Relaxed structures from a DFT study of these cases, among others:
- the reaction 1/2 I2(g) → I(surface) on initially bare Rh(111), after adsorbing 1.3 I per nm²
- the reaction I(g) → I(surface) on initially bare Rh(111), after adsorbing 1.3 I per nm²
- the reaction HI(g) → I(surface) + 1/2 H2(g) on initially bare Rh(111), after adsorbing 1.3 I per nm²
- the removal of one surface atom as Rh(g) on initially bare Rh(111), after adsorbing 1.3 I per nm²
- the removal of one surface atom as Rh(g) on bare Rh(111)
- the reaction 1/2 I2(g) → I(surface) on initially bare Rh(111), after adsorbing 4.0 I per nm²
- the reaction I(g) → I(surface) on initially bare Rh(111), after adsorbing 4.0 I per nm²
- the reaction HI(g) → I(surface) + 1/2 H2(g) on initially bare Rh(111), after adsorbing 4.0 I per nm²

They can include metastable forms and reference structures, such as a clean host or a free molecule. Learned potentials proposed many of the starting structures, and made any amorphous part.

The surface at one coverage (IRh60, net moment 5.5 μB), relaxed in r2SCAN+rVV10 with the first 24 atoms held:
61
Lattice="9.2788 0 0 -4.6394 8.0357 0 0 0 28" pbc="T T F"
Rh 3.093 0 2
Rh 7.732 0 2
Rh 0.773 1.339 2
Rh 5.413 1.339 2
Rh -1.546 2.679 2
Rh 3.093 2.679 2
Rh 0.773 4.018 2
Rh 5.413 4.018 2
Rh -1.546 5.357 2
Rh 3.093 5.357 2
Rh -3.866 6.696 2
Rh 0.773 6.696 2
Rh 1.546 0 4.187
Rh 6.186 0 4.187
Rh -0.773 1.339 4.187
Rh 3.866 1.339 4.187
Rh 1.546 2.679 4.187
Rh 6.186 2.679 4.187
Rh -0.773 4.018 4.187
Rh 3.866 4.018 4.187
Rh -3.093 5.357 4.187
Rh 1.546 5.357 4.187
Rh -0.773 6.696 4.187
Rh 3.866 6.696 4.187
Rh 4.634 0.009 6.354
Rh 2.316 1.337 6.37
Rh 6.959 1.339 6.368
Rh -0.001 2.674 6.37
Rh 4.643 2.68 6.369
Rh -2.309 4.018 6.353
Rh 2.32 4.018 6.369
Rh -0.001 5.361 6.369
Rh 4.643 5.356 6.37
Rh -2.32 6.696 6.368
Rh 2.317 6.699 6.37
Rh 4.634 8.026 6.353
Rh 3.097 0.001 8.544
Rh 5.41 1.336 8.544
Rh -1.548 2.682 8.544
Rh -1.548 5.353 8.544
Rh 5.41 6.699 8.544
Rh 3.097 8.034 8.544
Rh 0.778 1.348 8.564
Rh 3.091 2.68 8.553
Rh 0.775 4.018 8.553
Rh 5.402 4.018 8.563
Rh 3.091 5.355 8.553
Rh 0.778 6.687 8.563
Rh 6.188 0.014 10.694
Rh 3.882 1.314 10.693
Rh 8.494 1.335 10.694
Rh 1.518 2.629 10.733
Rh 6.197 2.671 10.694
Rh -0.803 4.019 10.692
Rh 3.924 4.018 10.733
Rh -3.082 5.366 10.694
Rh 1.518 5.408 10.733
Rh -0.785 6.702 10.694
Rh 3.882 6.723 10.692
Rh -3.091 8.023 10.694
I 2.32 4.017 12.85

The surface at one coverage (I3Rh60, net moment 4.2 μB), relaxed in r2SCAN+rVV10 with the first 24 atoms held:
63
Lattice="9.2788 0 0 -4.6394 8.0357 0 0 0 28" pbc="T T F"
Rh 3.093 0 2
Rh 7.732 0 2
Rh 0.773 1.339 2
Rh 5.413 1.339 2
Rh -1.546 2.679 2
Rh 3.093 2.679 2
Rh 0.773 4.018 2
Rh 5.413 4.018 2
Rh -1.546 5.357 2
Rh 3.093 5.357 2
Rh -3.866 6.696 2
Rh 0.773 6.696 2
Rh 1.546 0 4.187
Rh 6.186 0 4.187
Rh -0.773 1.339 4.187
Rh 3.866 1.339 4.187
Rh 1.546 2.679 4.187
Rh 6.186 2.679 4.187
Rh -0.773 4.018 4.187
Rh 3.866 4.018 4.187
Rh -3.093 5.357 4.187
Rh 1.546 5.357 4.187
Rh -0.773 6.696 4.187
Rh 3.866 6.696 4.187
Rh -0.001 0.002 6.357
Rh 2.32 1.339 6.37
Rh 6.962 1.339 6.357
Rh -0.002 2.675 6.356
Rh 4.638 2.681 6.357
Rh -2.32 4.017 6.37
Rh 2.323 4.017 6.357
Rh -0.002 5.359 6.357
Rh 4.638 5.353 6.356
Rh -2.316 6.696 6.357
Rh 2.32 6.696 6.37
Rh -0.002 8.032 6.356
Rh 7.733 0.001 8.538
Rh 0.771 1.338 8.538
Rh -1.546 2.676 8.538
Rh 3.094 2.679 8.538
Rh 5.41 4.017 8.538
Rh -1.546 5.358 8.538
Rh 3.094 5.354 8.538
Rh 0.771 6.695 8.538
Rh -1.546 8.033 8.538
Rh 5.412 1.338 8.588
Rh 0.773 4.016 8.588
Rh 5.412 6.695 8.588
Rh 6.171 0.026 10.721
Rh -0.772 1.339 10.671
Rh 3.897 1.339 10.722
Rh 1.532 2.705 10.721
Rh 6.172 2.653 10.721
Rh -0.742 4.017 10.722
Rh 3.867 4.018 10.671
Rh 1.532 5.331 10.721
Rh -3.108 5.384 10.721
Rh -0.773 6.696 10.671
Rh 3.897 6.696 10.722
Rh -3.107 8.01 10.721
I 2.318 1.338 12.884
I 6.958 4.017 12.884
I 2.317 6.695 12.884

The surface at one coverage (I4Rh60, net moment 3.7 μB), relaxed in r2SCAN+rVV10 with the first 24 atoms held:
64
Lattice="9.2788 0 0 -4.6394 8.0357 0 0 0 28" pbc="T T F"
Rh 3.093 0 2
Rh 7.732 0 2
Rh 0.773 1.339 2
Rh 5.413 1.339 2
Rh -1.546 2.679 2
Rh 3.093 2.679 2
Rh 0.773 4.018 2
Rh 5.413 4.018 2
Rh -1.546 5.357 2
Rh 3.093 5.357 2
Rh -3.866 6.696 2
Rh 0.773 6.696 2
Rh 1.546 0 4.187
Rh 6.186 0 4.187
Rh -0.773 1.339 4.187
Rh 3.866 1.339 4.187
Rh 1.546 2.679 4.187
Rh 6.186 2.679 4.187
Rh -0.773 4.018 4.187
Rh 3.866 4.018 4.187
Rh -3.093 5.357 4.187
Rh 1.546 5.357 4.187
Rh -0.773 6.696 4.187
Rh 3.866 6.696 4.187
Rh 0 2.678 6.338
Rh 4.639 2.678 6.338
Rh -2.32 6.696 6.338
Rh 2.32 6.696 6.338
Rh -0.001 0 6.368
Rh 4.639 0 6.368
Rh 2.32 1.339 6.368
Rh 6.959 1.339 6.368
Rh -2.32 4.018 6.368
Rh 2.319 4.018 6.368
Rh 0 5.357 6.368
Rh 4.639 5.357 6.368
Rh 3.096 0.005 8.552
Rh 7.735 0.005 8.552
Rh 0.776 1.333 8.552
Rh 5.416 1.333 8.552
Rh 3.085 2.678 8.552
Rh 7.725 2.678 8.552
Rh 0.776 4.023 8.552
Rh 5.416 4.023 8.552
Rh -1.543 5.35 8.552
Rh 3.096 5.35 8.552
Rh 0.766 6.696 8.552
Rh 5.405 6.696 8.552
Rh 1.535 0.02 10.707
Rh 6.175 0.02 10.707
Rh 3.855 1.321 10.707
Rh 8.495 1.321 10.707
Rh 1.569 2.679 10.707
Rh 6.208 2.679 10.706
Rh -0.784 4.037 10.707
Rh 3.855 4.037 10.707
Rh 1.536 5.339 10.707
Rh 6.175 5.339 10.707
Rh -0.751 6.697 10.707
Rh 3.888 6.697 10.707
I 0 2.678 12.888
I 4.639 2.678 12.888
I -2.32 6.695 12.888
I 2.32 6.695 12.888

The surface at one coverage (I6Rh60, net moment 3.6 μB), relaxed in r2SCAN+rVV10 with the first 24 atoms held:
66
Lattice="9.2788 0 0 -4.6394 8.0357 0 0 0 28" pbc="T T F"
Rh 3.093 0 2
Rh 7.732 0 2
Rh 0.773 1.339 2
Rh 5.413 1.339 2
Rh -1.546 2.679 2
Rh 3.093 2.679 2
Rh 0.773 4.018 2
Rh 5.413 4.018 2
Rh -1.546 5.357 2
Rh 3.093 5.357 2
Rh -3.866 6.696 2
Rh 0.773 6.696 2
Rh 1.546 0 4.187
Rh 6.186 0 4.187
Rh -0.773 1.339 4.187
Rh 3.866 1.339 4.187
Rh 1.546 2.679 4.187
Rh 6.186 2.679 4.187
Rh -0.773 4.018 4.187
Rh 3.866 4.018 4.187
Rh -3.093 5.357 4.187
Rh 1.546 5.357 4.187
Rh -0.773 6.696 4.187
Rh 3.866 6.696 4.187
Rh 0.003 2.681 6.346
Rh 4.642 2.681 6.346
Rh -2.323 6.693 6.346
Rh 2.317 6.693 6.346
Rh 2.324 1.342 6.361
Rh 6.963 1.342 6.361
Rh -2.321 4.021 6.365
Rh 2.318 4.021 6.365
Rh -0.002 5.355 6.365
Rh 4.638 5.355 6.365
Rh -4.638 8.034 6.362
Rh 0.001 8.034 6.362
Rh 3.101 0.006 8.536
Rh 7.741 0.006 8.536
Rh 0.765 1.331 8.535
Rh 5.404 1.332 8.535
Rh 3.087 2.668 8.549
Rh 7.726 2.668 8.549
Rh 0.773 4.026 8.543
Rh 5.413 4.026 8.543
Rh -1.551 5.353 8.572
Rh 3.088 5.353 8.572
Rh -3.861 6.687 8.56
Rh 0.778 6.687 8.56
Rh 1.57 2.699 10.672
Rh 6.21 2.699 10.672
Rh -0.787 4.06 10.693
Rh 3.852 4.06 10.693
Rh -0.756 6.671 10.698
Rh 3.883 6.671 10.698
Rh -3.101 8.021 10.679
Rh 1.539 8.021 10.679
Rh 3.859 1.33 10.782
Rh 8.498 1.33 10.782
Rh -3.088 5.359 10.823
Rh 1.552 5.359 10.823
I 0.057 2.767 12.859
I 4.697 2.767 12.859
I -1.605 7.938 12.884
I 3.034 7.938 12.884
I 1.544 5.348 13.576
I 6.184 5.348 13.576

A gas (IRh, net moment 2 μB), relaxed in r2SCAN+rVV10:
2
IRh
Rh 0.049 0.03 -1.251
I -0.049 -0.03 1.251

The surface at one coverage (I9Rh60, net moment 3.1 μB), relaxed in r2SCAN+rVV10 with the first 24 atoms held:
69
Lattice="9.2788 0 0 -4.6394 8.0357 0 0 0 28" pbc="T T F"
Rh 3.093 0 2
Rh 7.732 0 2
Rh 0.773 1.339 2
Rh 5.413 1.339 2
Rh -1.546 2.679 2
Rh 3.093 2.679 2
Rh 0.773 4.018 2
Rh 5.413 4.018 2
Rh -1.546 5.357 2
Rh 3.093 5.357 2
Rh -3.866 6.696 2
Rh 0.773 6.696 2
Rh 1.546 0 4.187
Rh 6.186 0 4.187
Rh -0.773 1.339 4.187
Rh 3.866 1.339 4.187
Rh 1.546 2.679 4.187
Rh 6.186 2.679 4.187
Rh -0.773 4.018 4.187
Rh 3.866 4.018 4.187
Rh -3.093 5.357 4.187
Rh 1.546 5.357 4.187
Rh -0.773 6.696 4.187
Rh 3.866 6.696 4.187
Rh 4.644 0.008 6.348
Rh 6.949 1.343 6.347
Rh 2.32 4.02 6.342
Rh -2.317 6.698 6.343
Rh 2.323 1.337 6.351
Rh -0.006 2.665 6.362
Rh 4.634 2.685 6.364
Rh 6.951 4.016 6.353
Rh 0.007 5.356 6.354
Rh 4.641 5.365 6.364
Rh 2.327 6.698 6.365
Rh 4.64 8.03 6.352
Rh 5.413 1.353 8.541
Rh 7.724 2.683 8.533
Rh 0.782 4.014 8.512
Rh -1.543 5.358 8.532
Rh 0.799 6.69 8.534
Rh -1.55 8.03 8.513
Rh 3.088 8.028 8.549
Rh 0.759 1.325 8.559
Rh 3.09 2.677 8.556
Rh 5.412 4.034 8.601
Rh 3.116 5.349 8.562
Rh 5.397 6.684 8.556
Rh -0.795 6.682 10.635
Rh -0.756 1.329 10.738
Rh 3.817 1.369 10.697
Rh 1.545 2.656 10.697
Rh 6.206 2.684 10.717
Rh -0.777 4.031 10.676
Rh 1.593 5.367 10.698
Rh -3.108 8.034 10.675
Rh 1.544 8.023 10.706
Rh -3.061 5.362 10.827
Rh 3.899 3.964 10.863
I 3.851 6.693 11.694
I 0.746 4.071 12.8
I -0.192 7.997 12.795
I 7.331 1.921 13.018
I -2.513 5.533 13.435
I 3.911 3.559 13.55
Rh 4.378 6.083 14.306
I 0.586 0.482 14.958
I 1.956 6.505 15.293
I 5.166 5.142 16.637
